Within PET-OMat-S (machine-learned potential), FeIr₂Rh [I4/mmm] is found to have an elastic constant C44 of 223.8 GPa, a Poisson's ratio (Hill average) of 0.113, a longitudinal speed of sound in a polycrystal of 4.841 km/s, a transverse speed of sound in a polycrystal of 3.197 km/s and an elastic Debye temperature of 438.1 K.
ScNiAl [P6̄2m] was studied in MACE-MPA-0 (machine-learned potential), where its elastic constant C44 equals 74.62 GPa, its Poisson's ratio (Hill average) equals 0.333, its longitudinal speed of sound in a polycrystal equals 5.764 km/s, its transverse speed of sound in a polycrystal equals 2.885 km/s and its elastic Debye temperature equals 382.1 K.
CoNi₂Cu [R3̄m] was studied in PET-OMat-S (machine-learned potential), where its elastic constant C44 equals 67.20 GPa, its Poisson's ratio (Hill average) equals 0.304, its longitudinal speed of sound in a polycrystal equals 5.663 km/s, its transverse speed of sound in a polycrystal equals 3.004 km/s and its elastic Debye temperature equals 449.2 K.
Within DFT (PBEsol), SrCa₂PSb [P4mm] is found to have an elastic constant C44 of 11.25 GPa, a Poisson's ratio (Hill average) of 0.257, a longitudinal speed of sound in a polycrystal of 4.088 km/s, a transverse speed of sound in a polycrystal of 2.337 km/s and an elastic Debye temperature of 239.5 K.
Within PET-MAD-S 1.6 (machine-learned potential), PtAgBi₆ [R3̄] (remark: doubtful: it relaxed to a cell whose proportions differ from the given one's by over 8%) is found to have an elastic constant C44 of 19.17 GPa, a Poisson's ratio (Hill average) of 0.391, a longitudinal speed of sound in a polycrystal of 2.456 km/s, a transverse speed of sound in a polycrystal of 1.038 km/s and an elastic Debye temperature of 113.2 K.
VWRu [P4/nmm] was studied in PET-OMat-S (machine-learned potential), where its elastic constant C44 equals 88.26 GPa, its Poisson's ratio (Hill average) equals 0.328, its longitudinal speed of sound in a polycrystal equals 5.344 km/s, its transverse speed of sound in a polycrystal equals 2.706 km/s and its elastic Debye temperature equals 369.7 K.
Co3Ni4Al7 [P4mm] was studied in EAM (force field), where its elastic constant C44 equals 68.00 GPa and its Poisson's ratio (Hill average) equals 0.392.
Within GFN1-xTB (tight binding), GaAl2P2As [I-4m2] is found to have an elastic constant C44 of 44.87 GPa, a Poisson's ratio (Hill average) of 0.283 and a Vickers hardness (empirical estimate) of 5.239 GPa.